{"compound": "Ba3Y2O6", "space_group": "I4/mmm", "system": "n-type conduction", "method": "HSE06 + SOC", "Seebeck coefficient at 600 K (doping 1e+18 per cm³) [μV/K]": -615, "Seebeck coefficient at 600 K (doping 1e+19 per cm³) [μV/K]": -417, "Seebeck coefficient at 600 K (doping 1e+20 per cm³) [μV/K]": -219, "Seebeck coefficient at 600 K (doping 1e+21 per cm³) [μV/K]": -52}
{"compound": "Ag2InGaO4", "space_group": "P-3m1", "system": "hole carriers", "method": "r²SCAN + SOC", "remark": "The undoped crystal's own electrons and holes change the coefficient by 10 μV/K or more up to 10¹⁸ per cm³ at 600 K and up to 10¹⁹ at 900 K, and the second set's often at heavier doping and lower temperature too. Those values, of which some even have their sign reversed, hang on the gap, and on giving electrons and holes the same relaxation time. r2SCAN usually makes a gap too narrow. HSE06 gives these bands a gap of 1.74 eV", "Seebeck coefficient at 600 K (doping 1e+18 per cm³) [μV/K]": 803, "Seebeck coefficient at 600 K (doping 1e+19 per cm³) [μV/K]": 627, "Seebeck coefficient at 600 K (doping 1e+20 per cm³) [μV/K]": 429, "Seebeck coefficient at 600 K (doping 1e+21 per cm³) [μV/K]": 230}
{"compound": "Sr2P2S6", "space_group": "P21/c", "system": "electrons", "method": "HSE06 + SOC", "Seebeck coefficient at 600 K (doping 1e+18 per cm³) [μV/K]": -693, "Seebeck coefficient at 600 K (doping 1e+19 per cm³) [μV/K]": -495, "Seebeck coefficient at 600 K (doping 1e+20 per cm³) [μV/K]": -300, "Seebeck coefficient at 600 K (doping 1e+21 per cm³) [μV/K]": -127}
{"compound": "TeSO4", "space_group": "Ima2", "system": "n-type conduction", "method": "HSE06 + SOC", "Seebeck coefficient at 600 K (doping 1e+18 per cm³) [μV/K]": -691, "Seebeck coefficient at 600 K (doping 1e+19 per cm³) [μV/K]": -493, "Seebeck coefficient at 600 K (doping 1e+20 per cm³) [μV/K]": -296, "Seebeck coefficient at 600 K (doping 1e+21 per cm³) [μV/K]": -113}
{"compound": "Ti2O(PO4)2", "space_group": "P-1", "system": "n-type conduction", "method": "HSE06 + SOC", "remark": "The electrons are so heavy that they may hop rather than move in bands, which the calculation assumes", "Seebeck coefficient at 600 K (doping 1e+18 per cm³) [μV/K]": -850, "Seebeck coefficient at 600 K (doping 1e+19 per cm³) [μV/K]": -651, "Seebeck coefficient at 600 K (doping 1e+20 per cm³) [μV/K]": -453, "Seebeck coefficient at 600 K (doping 1e+21 per cm³) [μV/K]": -259}
{"compound": "beta1-K2ThF6", "system": "n-type conduction", "method": "HSE06 + SOC", "Seebeck coefficient at 600 K (doping 1e+18 per cm³) [μV/K]": -602, "Seebeck coefficient at 600 K (doping 1e+19 per cm³) [μV/K]": -404, "Seebeck coefficient at 600 K (doping 1e+20 per cm³) [μV/K]": -214, "Seebeck coefficient at 600 K (doping 1e+21 per cm³) [μV/K]": -60}
{"compound": "BaWTeO5F2", "space_group": "P21/c", "system": "electrons", "method": "r²SCAN + SOC", "remark": "The electrons are so heavy that they may hop rather than move in bands, which the calculation assumes", "Seebeck coefficient at 600 K (doping 1e+18 per cm³) [μV/K]": -734, "Seebeck coefficient at 600 K (doping 1e+19 per cm³) [μV/K]": -536, "Seebeck coefficient at 600 K (doping 1e+20 per cm³) [μV/K]": -338, "Seebeck coefficient at 600 K (doping 1e+21 per cm³) [μV/K]": -141}
{"compound": "Ca2ZrSi4O12", "space_group": "P21/m", "system": "n-type conduction", "method": "HSE06 + SOC", "Seebeck coefficient at 600 K (doping 1e+18 per cm³) [μV/K]": -604, "Seebeck coefficient at 600 K (doping 1e+19 per cm³) [μV/K]": -408, "Seebeck coefficient at 600 K (doping 1e+20 per cm³) [μV/K]": -225, "Seebeck coefficient at 600 K (doping 1e+21 per cm³) [μV/K]": -91}
{"compound": "CaBi2Ta2O9", "space_group": "Cmc21", "system": "hole carriers", "method": "r²SCAN + SOC", "remark": "The holes are so heavy that they may hop rather than move in bands, which the calculation assumes", "Seebeck coefficient at 600 K (doping 1e+18 per cm³) [μV/K]": 812, "Seebeck coefficient at 600 K (doping 1e+19 per cm³) [μV/K]": 614, "Seebeck coefficient at 600 K (doping 1e+20 per cm³) [μV/K]": 416, "Seebeck coefficient at 600 K (doping 1e+21 per cm³) [μV/K]": 219}
{"compound": "defect chalcopyrite HgGa2Se4", "system": "n-type conduction", "method": "r²SCAN + SOC", "Seebeck coefficient at 600 K (doping 1e+18 per cm³) [μV/K]": -343, "Seebeck coefficient at 600 K (doping 1e+19 per cm³) [μV/K]": -162, "Seebeck coefficient at 600 K (doping 1e+20 per cm³) [μV/K]": -58}
{"compound": "CdO", "space_group": "R3m", "system": "hole carriers", "method": "r²SCAN + SOC", "remark": "The undoped crystal's own electrons and holes change the coefficient by 10 μV/K or more up to 10¹⁹ per cm³ at 300 K, up to 10²⁰ at 600 K and up to 10²⁰ at 900 K, and the second set's often at heavier doping and lower temperature too. Those values, of which some even have their sign reversed, hang on the gap, and on giving electrons and holes the same relaxation time. r2SCAN usually makes a gap too narrow. HSE06 gives these bands a gap of 1.05 eV", "Seebeck coefficient at 600 K (doping 1e+18 per cm³) [μV/K]": -108, "Seebeck coefficient at 600 K (doping 1e+19 per cm³) [μV/K]": -48, "Seebeck coefficient at 600 K (doping 1e+20 per cm³) [μV/K]": 282, "Seebeck coefficient at 600 K (doping 1e+21 per cm³) [μV/K]": 163}
{"compound": "KSCN", "space_group": "Pbcm", "system": "n-type conduction", "method": "r²SCAN + SOC", "Seebeck coefficient at 600 K (doping 1e+18 per cm³) [μV/K]": -680, "Seebeck coefficient at 600 K (doping 1e+19 per cm³) [μV/K]": -482, "Seebeck coefficient at 600 K (doping 1e+20 per cm³) [μV/K]": -287, "Seebeck coefficient at 600 K (doping 1e+21 per cm³) [μV/K]": -114}
{"compound": "CuAu-type In0.5Ga0.5As", "system": "n-type conduction", "method": "HSE06 + SOC", "Seebeck coefficient at 600 K (doping 1e+18 per cm³) [μV/K]": -204, "Seebeck coefficient at 600 K (doping 1e+19 per cm³) [μV/K]": -76}
{"compound": "BaAg2GeSe2S2", "space_group": "C2", "system": "n-type conduction", "method": "r²SCAN + SOC", "remark": "The undoped crystal's own electrons and holes change the coefficient by 10 μV/K or more up to 10¹⁸ per cm³ at 900 K, and the second set's often at heavier doping and lower temperature too. Those values hang on the gap, and on giving electrons and holes the same relaxation time. r2SCAN usually makes a gap too narrow. HSE06 gives these bands a gap of 1.29 eV", "Seebeck coefficient at 600 K (doping 1e+18 per cm³) [μV/K]": -520, "Seebeck coefficient at 600 K (doping 1e+19 per cm³) [μV/K]": -324, "Seebeck coefficient at 600 K (doping 1e+20 per cm³) [μV/K]": -146, "Seebeck coefficient at 600 K (doping 1e+21 per cm³) [μV/K]": -59}
{"compound": "Sr3GaN3", "space_group": "P63/m", "system": "hole carriers", "method": "r²SCAN + SOC", "remark": "The undoped crystal's own electrons and holes change the coefficient by 10 μV/K or more up to 10¹⁹ per cm³ at 900 K, and the second set's often at heavier doping and lower temperature too. Those values, of which some even have their sign reversed, hang on the gap, and on giving electrons and holes the same relaxation time. r2SCAN usually makes a gap too narrow. HSE06 gives these bands a gap of 1.43 eV", "Seebeck coefficient at 600 K (doping 1e+18 per cm³) [μV/K]": 776, "Seebeck coefficient at 600 K (doping 1e+19 per cm³) [μV/K]": 583, "Seebeck coefficient at 600 K (doping 1e+20 per cm³) [μV/K]": 385, "Seebeck coefficient at 600 K (doping 1e+21 per cm³) [μV/K]": 192}
{"compound": "SrSn3Se4", "space_group": "Pm", "system": "n-type conduction", "method": "r²SCAN + SOC", "remark": "The undoped crystal's own electrons and holes change the coefficient by 10 μV/K or more up to 10¹⁸ per cm³ at 900 K, and the second set's often at heavier doping and lower temperature too. Those values hang on the gap, and on giving electrons and holes the same relaxation time. r2SCAN usually makes a gap too narrow. HSE06 gives these bands a gap of 0.83 eV", "Seebeck coefficient at 600 K (doping 1e+18 per cm³) [μV/K]": -554, "Seebeck coefficient at 600 K (doping 1e+19 per cm³) [μV/K]": -361, "Seebeck coefficient at 600 K (doping 1e+20 per cm³) [μV/K]": -181, "Seebeck coefficient at 600 K (doping 1e+21 per cm³) [μV/K]": -64}